First-principles data

reaction CH3C(CH)CH3* → CH3CCH3* + CH* on Mo/Si-terminated tetragonal MoSi2(110) | rev-vdW-DF2 (remark: not checked against measurements) | Δ_rE for separately adsorbed species: -0.47 eV
a-In-Ga-O (cation ratio In:Ga = 3:1), In atom (bonded to 5 O; to 6 O without the defect; 2.92 Å from the defect) at interstitial H (charge -1; as H on metal; nearest metals Ga at 1.6 Å, Ga at 2.9 Å, In at 2.9 Å, In at 3.0 Å and Ga at 3.2 Å) | r²SCAN (remark: such values missed their lab check, which had only other elements; a learned potential made the glass; usually not the lowest form at this charge) | C_Q(¹¹⁵In): -183 MHz | electric-field-gradient (EFG) asymmetry η: 0.73
SiH4* → SiH3* + H* over Ni-terminated δ-Ni2Si(100) (axes b < a < c) in the presence of 13.4 Si per nm², A = 1.05 nm² | rev-vdW-DF2 (remark: not checked against measurements; the surface itself rearranges) | Δ_rE for separately adsorbed species: -1.28 eV
bixbyite diindium trioxide (space group Ia-3), cobalt atom occupying an indium lattice site, charge -1, spin 3/2, on the In site with 6 O at a mean 2.19 Å, about C2 symmetry, nucleus: O with 1 Co at 2.09 Å and 3 In at 2.16 to 2.19 Å, 2.09 Å from the atom with the most spin, mean of 2 alike | HSE | ¹⁷O principal hyperfine coupling constant (smallest in magnitude): -10.1 MHz | ¹⁷O HFC principal value A_ii (second largest in magnitude): -11.2 MHz | principal component of A(¹⁷O) with the largest absolute value: -16.8 MHz | A_iso^core(¹⁷O): 1.40 MHz